Calculated properties

crystal, symmetry, system, functional, remark, result, lab value
KMnVF₆, P312, (0001) in-plane biaxial strain of -3%, CHGNet 0.3.0 (machine-learned potential), -, "strain energy E_s 4.890 meV atom⁻¹; average in-plane normal stress (+ tensile, − compressive) -1.591 GPa", -
Sc₂S₃, Fddd, uniaxially strained by -1.6% along [001], r2SCAN meta-GGA, doubtful, average electron effective mass 0.47 mₑ, -
Ce2GeCl2, P-3m1, -, r²SCAN+D3(BJ), -, E_form -1.76 eV/atom, -
CaRhFeGe₂, I4̄m2, -, GGA-PBEsol, -, atomic volume 16.9 Å^3/atom, -
scheelite-type YVO₄, -, uniaxially strained by -1.5% along [001], DD-RSH-CAM, -, theoretical min. direct gap 5.775 eV, unstrained YVO4 (I41/amd): band gap = 3.7 eV (host lattice of activated phosphor)
α-Zn₂V₂O₇, C2/c, -, HSE06 hybrid DFT, -, theoretical min. direct gap 4.358 eV, -
GeC₂P₄, Pn3̄m, -, vdW-DF2, doubtful: it includes the strain energy of another functional's geometry, E_form 1.12 eV/atom, -
Zr₂V₆SiGe₃, C2, -, r2SCAN meta-GGA, -, magnetic moment per atom 0.16 μB per atom, -
CoCu, Pm3̄m, -, HSE06 hybrid DFT, doubtful: it includes the strain energy of another functional's geometry, E_form 0.29 eV/atom, -
Sr₄PdCuZn₂, P6̄m2, -, r2SCAN meta-GGA, -, cell parameter a 4.404 Å; lattice parameter c 15.85 Å; theoretical density 4.062 g/cc; average nearest-neighbour interatomic distance 2.900 Å, -
Nb3CoNi2Si3, P3m1, -1% biaxial strain in the (0001) plane, GGA-PBEsol, "doubtful: the average over energy may be far from the value at the Fermi level itself, and can even change the other way", "near-Fermi-level density of states (DOS, window half-width ≈ 0.2 eV) 0.517 states/eV per atom", -
Cs4Au2AsP, Amm2, -1.6% uniaxial strain along [100], r2SCAN meta-GGA, -, atomic volume 35.9 Å^3/atom, -
Sn₅S₂SeTe₂, R3̄m, -, r2SCAN meta-GGA, -, atomic volume 28.0 Å^3/atom, -
AuInSb, I4mm, -, GGA-PBEsol, without LO-TO splitting, top zone-centre optical mode 117 cm^-1, -
wurtzite AlP, -, -, GGA-PBEsol, -, hole conductivity effective mass (directional harmonic mean) 0.443 mₑ, -
In2O, Imma, -, r2SCAN meta-GGA, -, atomic volume 19.3 Å^3/atom, -
ZnScBi, P4/nmm, -, GGA-PBEsol, -, E_form -0.35 eV/atom, -
C10Br22, P-1, -0.8% biaxial strain in the (100) plane, rVV10, -, "near-Fermi-level density of states (DOS, window half-width ≈ 0.4 eV) 0.147 states/eV per atom; strain energy E_s 0.288 meV atom⁻¹; average in-plane normal stress (+ tensile, − compressive) -0.239 GPa", -
La₂InTe, R3̄m, "chemically ordered, C2/m", MACE-MPA-0 (machine-learned potential), -, total-energy difference E − E(ordered R3̄m) 0.000 meV atom⁻¹, -
Ge5Si8C, R3m, -2% biaxial strain in the (0001) plane, vdW-DF, -, theoretical electronic band gap 0.00 eV, -
CaNi₃SiGe₃O₁₂, R3̄, -, MS1, -, magnetic moment per atom 0.00 μB per atom, -
CrZrN₂, C2/m, FM configuration, WC, -, "near-Fermi-level density of states (DOS, window half-width ≈ 0.4 eV) 0.316 states/eV per atom; spin polarization P close to the Fermi level -26.62 %; largest single-site spin moment (m_max) 1.924 Bohr magnetons", -
MnGe₂, C2/m, -, HSEsol, -, theoretical electronic band gap 0.00 eV, -
LiTiPtGa, P4̄3m, -, r2SCAN meta-GGA, -, E_form -0.61 eV/atom, -
NbTa₂Pt₂Al₄, C222, at p = 4 GPa, SG4, -, atomic volume 15.7 Å^3/atom, -
SeOI₂, P2₁/m, using the SOI₂ cell parameters, rev-vdW-DF2, -, theoretical electronic band gap 1.14 eV, -
Mg₃P₂O₈, Cmce, -, PET-OMat-S (machine-learned potential), -, G_H 78.47 GPa; Hill-averaged Young's modulus 194.4 GPa; ν (Hill average) 0.239; isotropic aggregate V_P 8.333 km/s; polycrystalline transverse sound velocity 4.881 km/s; θ_D from elastic constants 743.1 K, -
V₂SnPt₂Se₁₀, Cm, -, HSE06+D3(BJ), -, magnetic moment per atom 0.16 μB per atom, -
InGa₆P₇, I4̄m2, "+2% biaxial strain in (110), no Poisson relaxation", GGA-PBEsol, -, average electron effective mass 0.09 mₑ, -
Mg₂SnZn₂Te₅, I4̄m2, -, HSE06 hybrid DFT, -, theoretical electronic band gap 1.30 eV, -
PbZn₃SSe₃, Pmm2, uniaxially strained by +0.5% along [010], r2SCAN meta-GGA, -, strain energy E_s 0.052 meV atom⁻¹; uniaxial stress (tension positive) 0.112 GPa, -
Hf₂SnV₂S₁₀, P3̄m1, -, rVV10, without LO-TO splitting, top zone-centre optical mode 361 cm^-1, -